formula	symmetry	case	theory	computed band gap [eV]
MnCo5	P4/mmm	(110) surface, 6.9 Å film	HSE03	0.00